First-principles data

| crystal | symmetry | system | method | remark | result |
|---|---|---|---|---|---|
| product-side complex on the gas-phase silylation pathway from Ir(CH₂CHCH₂)(CO)₃ + SiH₄ to Ir(SiH₃)(CO)₃ + CH₃CHCH₂ | - | spin singlet | PBE0-D3(BJ)//ωB97X-D3(BJ) | not checked against measurements | enthalpy at 298 K relative to the separated reactants -111.3 kJ/mol |
| [Pd(C₂H₃N₃)(OH)(H₂O)₂]⁺ in aqueous solution | - | square planar, singlet, ligand bound by 1 ring N, protonated at ring N; ligand, in any protonation state: 1,2,4-triazole | ωB97M-V/SMD//B3LYP-D4 with no outer waters | - | HOMO energy -9.923 eV; LUMO energy (may be a diffuse state) 0.158 eV; continuum solvation energy -299.3 kJ/mol; dipole moment (about the center of mass) 8.24 D |
| a-HfO₂ with a surface OH coverage of 6.7 per nm² | - | tetrakis(dimethylamido)hafnium adsorbed on a full inhibitor layer of ethanethiol (bound by EtSH + OH* → C2H5S* + H2O; 3.3 per nm²), less one molecule per cell,, 1.19 nm² surface unit cell | transition-state theory on HSE06-D3(BJ)//r2SCAN+rVV10 | not checked against measurements; one patch of a glass that a learned potential made; with estimated vibrations | Arrhenius activation energy of molecular desorption (250 °C) 1.35 eV; log10 of the rate constant of molecular desorption in s⁻¹ (150 °C) 3.0; log10 of the rate constant of molecular desorption in s⁻¹ (250 °C) 6.1; log10 of the rate constant of molecular desorption in s⁻¹ (350 °C) 8.2 |
| vacuum-separated ZrO₂ (100) slab containing 6 cation planes and constructed from the non-centrosymmetric orthorhombic structure (space group Pca2_1) | - | polar axis c, 1×2 cell, bare, doped with 1 Ti for Zr per 51 Å² cell, dopants in the second cation layer | r2SCAN on r2SCAN+rVV10 geometries | the same calculation in r2SCAN+rVV10 missed its lab check; the doped film is only metastable; includes the doped film's leaving its phase with the dopants in the middle | segregation energy from the film's middle (negative if favorable) 0.326 eV per Ti |
| Si(110), with one H on each top Si atom | - | Hf atom (in Cl3Hf; bonded to 3 Cl, and to Si of the surface) of the adsorbed product of the step Si-H* + HfCl4 → Si-HfCl3* + HCl, coverage 0.80 per nm² | HSE06 ΔSCF on r2SCAN+rVV10 geometries | not checked against measurements; the product may have lower forms; less sure, as electrons probably drifted into a level that the hole pulls down; less sure for a transition metal in a compound | core-level Hf 4f7/2 binding-energy shift (relative to Hf bonded to 4 Cl in gaseous HfCl4) -2.53 eV |
| LiAu₃ intermetallic | Pm3̄m, no. 221 | at the r2SCAN equilibrium geometry | LAK + Boltzmann transport with a constant mean free path | the same calculation in r2SCAN missed its lab check; the mean Hall coefficient's sign depends on the scattering that is assumed | ordinary weak-field Hall coefficient at 295 K (negative if electron-like) -0.318 ×10⁻¹⁰ m³/C |
| beta-silicon nitride | P6₃/m, no. 176 | iron in an interstitial position, spin state with total moment 3 μB for defect charge +1 and 2 μB for defect charge 0 | r2SCAN | such barriers missed their lab check, and real ones can be far lower | classical capture barrier from the configuration-coordinate curves (electron capture at charge +1) 0.46 eV; Marcus capture barrier (electron capture at charge +1) 0.37 eV |
| ZrPtGa intermetallic | P6̄2m, no. 189 | at the r2SCAN equilibrium geometry | r2SCAN with spin–orbit coupling | - | mean Fermi velocity 5.69 ×10⁵ m/s |
| bare Cu(111) versus hydroxylated monoclinic ZrO2(-111), with 4.5 bridging OH per nm² | - | initial uptake of HfCl4 after the inhibitor ethanol (100 Pa; a layer with a one-molecule gap in each cell wherever it stays), precursor at 10 Pa | transition-state theory on optB88-vdW//r2SCAN+rVV10 (no better than guessing on published processes) | r2SCAN+rVV10 missed its lab check on sticking probabilities; first steps on ideal surfaces, not a film's selectivity; the limits are for a further step that takes 1 s or no time; this approach missed its lab check on selectivity; uptake on ZrO2 may be too high | lower limit of log10 of the uptake rate on Cu(111) over that on ZrO2 (150 °C) -8.1; lower limit of log10 of the uptake rate on Cu(111) over that on ZrO2 (250 °C) -9.6; lower limit of log10 of the uptake rate on Cu(111) over that on ZrO2 (350 °C) -10.6; upper limit of log10 of the uptake rate on Cu(111) over that on ZrO2 (150 °C) 0.0; upper limit of log10 of the uptake rate on Cu(111) over that on ZrO2 (250 °C) 0.0; upper limit of log10 of the uptake rate on Cu(111) over that on ZrO2 (350 °C) 0.0 |
| Rh/Ti/Rh trilayer of fcc Rh(111) and hcp Ti(0001), the Ti being 4 atomic planes thick | - | layers given from bottom to top, coincidence supercell of 16:13:16 surface cells, strain ≤ 1%, close-packed directions rotated by 14° then 14° from one crystal to the next, both leads in the same orientation | r2SCAN | this method missed its lab check; an idealized interface | work of adhesion (between the Ti and the upper Rh) 5.43 J/m² |
| hydroxylated m-ZrO₂(1̄11) with 4.5 bridging OH/nm² | - | reaction C6H11* + H2 → C6H12 + H* at a full inhibitor layer of 3-hexyne (bound by hexyne + H* → C6H11*; 3.0 per nm²), 1.33 nm² surface unit cell | rev-vdW-DF2//r2SCAN+rVV10 | r2SCAN+rVV10 missed its lab check on layers' densities and losses; the adsorbed and transition states count from slightly different forms of the surface; the reference surface relaxed to a lower form | activation barrier (from the adsorbed state) 2.56 eV |
| beta-gallium oxide | - | calcium-for-gallium substitution, octahedrally coordinated Ga site, charge state -1, 1×10²⁰ defects per cm³, excluding scattering by free carriers, lattice constants a > c > b | r2SCAN + T-matrix and Boltzmann transport | this method missed its lab check on dopants that give free carriers; the defect's scattering is probably a little low | lattice thermal conductivity at 300 K (along a) 12.9 W/(m K); lattice thermal conductivity at 300 K (along b) 20.4 W/(m K); lattice thermal conductivity at 300 K (perpendicular to a and b) 16.5 W/(m K) |